Computed values

Crystal & Space group & Case & Functional & Remark & Result \\
\hline
VIrRh2 & #123 & neutral vanadium vacancy (Vac_V), 32-atom cell & r²SCAN & - & average outward displacement of the defect's nearest neighbors 0.009 Å; maximum host-atom displacement 0.037 Å \\
Mg4CdZnSe6 & #10 & neutral Cd vacancy (VCd), 48-atom cell, from the pure elements & r2SCAN+D3(BJ)+SOC & doubtful: it includes the strain energy of another functional's geometry & defect formation energy 3.0 eV \\
Sr2AgCu3P4 & #21 & Au at the Cu position (AuCu) (5-fold site), 1 in 9 & BEEF-vdW & - & substitution energy 0.4 eV \\
Y2IrSi2 & #127 & - & r²SCAN & - & length of lattice vector a 6.497 Å; unit-cell parameter c 4.477 Å; mass density 7.490 g/cm^3; mean nearest-neighbour distance 2.626 Å; minimum interatomic distance 2.455 Å \\
Li7VN4 (lithium nitridovanadate) & #137 & neutral antisite N on the Li sublattice (N_Li) (next to 4 Li, 4 N and 2 V), 48-atom cell & mBEEF & - & computed largest eigenvalue gap in the neighborhood of the Fermi level 1.421 eV; computed E_gap (HOMO-LUMO) 0.833 eV \\
Mn2Ga2Sn & P-3m1 & (0001) surface, 14.9 Å film & LDA & - & electronic DOS in a window of about ±0.2 eV centered on the Fermi energy 0.727 states/eV per atom; spin polarization around the Fermi energy -33.65 %; largest local spin magnetic moment μ_spin 2.431 μB \\
ScIn2AlO6 & C2/m & - & PBEsol & - & computed largest eigenvalue gap in the neighborhood of the Fermi level 1.608 eV; computed E_gap (HOMO-LUMO) 1.608 eV \\
CaGe2 (calcium digermanide) & #164 & - & HISS & - & electronic DOS in a window of about ±0.4 eV centered on the Fermi energy 0.153 states/eV per atom \\
Pd2AuGa2 & P4/mbm & - & PBEsol & without LO-TO splitting & ω_max(Γ) 245 cm^-1 \\
V3GaN & #63 & neutral Ga vacancy (Vac_Ga), 30-atom cell & r2SCAN+D3(BJ) & - & electronic DOS in a window of about ±0.4 eV centered on the Fermi energy 0.733 states/eV per atom \\
Mg2Pb2Se3Te & P1 & (010) surface, 10.4 Å film & HSE06 & doubtful: the cell's symmetry or starting geometry may have kept it from a lower structure & E_surf 0.4 J m⁻² \\
Ta2NbWC2 & #156 & neutral W self-interstitial (W_i), 24-atom cell, from the pure elements & rMS-RPBEl & doubtful: it includes the strain energy of another functional's geometry & defect formation energy 8.5 eV \\